Simulation summary

[ωB97X-D3(BJ)] pre-reaction complex for the gas-phase abstraction reaction Hf(CH3O)4 + F → Hf(CH3O)3(HCHO) + HF, doublet: distance between the C and H atoms whose bond is broken in the reaction = 1.11 Å, C–H Mayer BO (bond cleaved in the reaction) = 0.90, d(F–H) for the bond formed by the reaction = 2.45 Å, F-H Mayer bond order (bond formed by the reaction) = 0.00
[ωB97X-D3(BJ)] reactant complex of the gas-phase abstraction Ru(cod)(CO)3 + NH2 → Ru(cyclo[CH2CH2CHCHCH2CHCHCH])(CO)3 + NH3, doublet; cod: 1,5-cyclooctadiene: distance between the C and H atoms whose bond is broken in the reaction = 1.10 Å, C–H Mayer BO (bond cleaved in the reaction) = 0.93, d(N–H) for the bond formed by the reaction = 2.86 Å, N-H Mayer bond order (bond formed by the reaction) = 0.00
[ωB97X-D3(BJ)] transition state of the gas-phase oxidative addition Rh(C2H4)(acac) + CH4 → RhH(C2H4)(acac)(CH3), singlet path; acac: acetylacetonate: d(C–H) of the breaking bond = 1.75 Å, Mayer bond order of the scissile carbon–hydrogen bond = 0.20, incipient Rh–C bond distance = 2.05 Å, Mayer bond order of the forming Rh-C bond = 0.90, incipient Rh–H bond distance = 1.50 Å, Mayer bond order of the forming Rh-H bond = 0.80
[ωB97X-D3(BJ)] the gas-phase abstraction Al(CH3)3 + NH2 → Al(CH2)(CH3)2 + NH3: r(C–H) of the reacting bond in the first reactant = 1.10 Å, MBO of the reacting C–H bond in reactant 1 = 0.94, Hirshfeld atomic charge on aluminum in reactant 1 = 0.59 e, Hirshfeld (stockholder) charge on the carbon atom at the site of reaction in the first reactant = -0.32 e
[ωB97X-D3(BJ)] gas-phase abstraction Ru(acac)3 + CH3 → Ru(CH3C(O)CHC(CH2)O)(acac)2 + CH4, acac: acetylacetonate: r(C–H) of the reacting bond in the first reactant = 1.10 Å, MBO of the reacting C–H bond in reactant 1 = 0.96, Hirshfeld atomic charge on ruthenium in reactant 1 = 0.57 e, Hirshfeld (stockholder) charge on the carbon atom at the site of reaction in the first reactant = -0.11 e
[ωB97X-D3(BJ)] transition state of the gas-phase oxidative addition Pt(acac)2 + CH4 → PtH(acac)2(CH3), singlet path, step 1 of 2; acac: acetylacetonate: distance between the C and H atoms whose bond is broken in the reaction = 1.12 Å, C–H Mayer BO (bond cleaved in the reaction) = 0.88, d(Pt–C) for the bond formed by the reaction = 2.57 Å, Pt-C Mayer bond order (bond formed by the reaction) = 0.21, d(Pt–H) for the bond formed by the reaction = 2.04 Å, Pt-H Mayer bond order (bond formed by the reaction) = 0.12
[ωB97X-D3(BJ)] the reactant complex of the gas-phase abstraction Ru(EtCp)(dmpd) + F → Ru(CH3C(CH2)CHC(CH2)CH2)(EtCp) + HF, doublet; dmpd: 2,4-dimethylpentadienyl: distance between the C and H atoms whose bond is broken in the reaction = 1.10 Å, C–H Mayer BO (bond cleaved in the reaction) = 0.94, d(F–H) for the bond formed by the reaction = 2.24 Å, F-H Mayer bond order (bond formed by the reaction) = 0.00
[ωB97X-D3(BJ)] reactant complex of the gas-phase abstraction Rh(EtCp)(CO)2 + NH2 → Rh(cyclo[C(CH2CH2)CHCHCHCH])(CO)2 + NH3, doublet: distance between the C and H atoms whose bond is broken in the reaction = 1.10 Å, C–H Mayer BO (bond cleaved in the reaction) = 0.97, d(N–H) for the bond formed by the reaction = 2.67 Å, N-H Mayer bond order (bond formed by the reaction) = 0.00
[ωB97X-D3(BJ)] gas-phase abstraction W((CH3)3CN)2(N(CH3)2)2 + OH → W((CH3)3CN)2(CH3NCH2)(N(CH3)2) + H2O: r(C–H) of the reacting bond in the first reactant = 1.10 Å, MBO of the reacting C–H bond in reactant 1 = 0.95, Hirshfeld atomic charge on tungsten in reactant 1 = 0.65 e, Hirshfeld (stockholder) charge on the carbon atom at the site of reaction in the first reactant = -0.07 e
[ωB97X-D3(BJ)] the transition state of the gas-phase abstraction Rh(EtCp)(CO)2 + OH → Rh(cyclo[C(CHCH3)CHCHCHCH])(CO)2 + H2O, doublet path: d(C–H) of the breaking bond = 1.34 Å, Mayer bond order of the scissile carbon–hydrogen bond = 0.54, incipient O–H bond distance = 1.27 Å, Mayer bond order of the forming O-H bond = 0.44
[ωB97X-D3(BJ)] gas-phase abstraction Ru(acac)3 + OH → Ru(CH3C(O)CHC(CH2)O)(acac)2 + H2O, acac: acetylacetonate: r(C–H) of the reacting bond in the first reactant = 1.10 Å, MBO of the reacting C–H bond in reactant 1 = 0.96, Hirshfeld atomic charge on ruthenium in reactant 1 = 0.57 e, Hirshfeld (stockholder) charge on the carbon atom at the site of reaction in the first reactant = -0.11 e
[ωB97X-D3(BJ)] the gas-phase abstraction Rh(MeCp)(chd) + H → Rh(cyclo[CH2CHCHCHCHCH])(MeCp) + H2, chd: 1,3-cyclohexadiene: r(C–H) of the reacting bond in the first reactant = 1.11 Å, MBO of the reacting C–H bond in reactant 1 = 0.94, Hirshfeld atomic charge on rhodium in reactant 1 = 0.33 e, Hirshfeld (stockholder) charge on the carbon atom at the site of reaction in the first reactant = -0.08 e
[ωB97X-D3(BJ)] reactant complex of the gas-phase abstraction Cu(Me-amd) + CH3 → Cu(CH3NC(CH3)NCH2) + CH4, doublet; Me-amd: N,N'-dimethylacetamidinate: distance between the C and H atoms whose bond is broken in the reaction = 1.10 Å, C–H Mayer BO (bond cleaved in the reaction) = 0.96, d(C–H) for the bond formed by the reaction = 3.60 Å, C-H Mayer bond order (bond formed by the reaction) = 0.00
[ωB97X-D3(BJ)] transition state of the gas-phase abstraction Rh(EtCp)(chd) + CH3 → Rh(cyclo[C(CHCH3)CHCHCHCH])(chd) + CH4, doublet path; chd: 1,3-cyclohexadiene: d(C–H) of the breaking bond = 1.28 Å, Mayer bond order of the scissile carbon–hydrogen bond = 0.55, incipient C–H bond distance = 1.43 Å, Mayer bond order of the forming C-H bond = 0.48
[ωB97X-D3(BJ)] gas-phase abstraction Cu(P(CH3)3)Cp + Cl → Cu(P(CH2)(CH3)2)Cp + HCl: r(C–H) of the reacting bond in the first reactant = 1.10 Å, MBO of the reacting C–H bond in reactant 1 = 0.94, Hirshfeld atomic charge on copper in reactant 1 = 0.28 e, Hirshfeld (stockholder) charge on the carbon atom at the site of reaction in the first reactant = -0.17 e
[ωB97X-D3(BJ)] gas-phase abstraction Pt(CH3)2(cod) + NH2 → Pt(cyclo[CH2CH2CHCHCH2CHCHCH])(CH3)2 + NH3, cod: 1,5-cyclooctadiene: r(C–H) of the reacting bond in the first reactant = 1.11 Å, MBO of the reacting C–H bond in reactant 1 = 0.94, Hirshfeld atomic charge on platinum in reactant 1 = 0.36 e, Hirshfeld (stockholder) charge on the carbon atom at the site of reaction in the first reactant = -0.07 e
[ωB97X-D3(BJ)] transition state of the gas-phase oxidative addition IrCp + CH4 → IrH(CH3)Cp, triplet path, step 2 of 2: distance between the C and H atoms whose bond is broken in the reaction = 1.47 Å, C–H Mayer BO (bond cleaved in the reaction) = 0.38, d(Ir–C) for the bond formed by the reaction = 2.15 Å, Ir-C Mayer bond order (bond formed by the reaction) = 0.67, d(Ir–H) for the bond formed by the reaction = 1.61 Å, Ir-H Mayer bond order (bond formed by the reaction) = 0.62
[ωB97X-D3(BJ)] reactant complex of the gas-phase abstraction Pt(MeCp)(CH3)3 + O → Pt(cyclo[C(CH2)CHCHCHCH])(CH3)3 + OH, triplet: distance between the C and H atoms whose bond is broken in the reaction = 1.10 Å, C–H Mayer BO (bond cleaved in the reaction) = 0.94, d(O–H) for the bond formed by the reaction = 2.44 Å, O-H Mayer bond order (bond formed by the reaction) = 0.00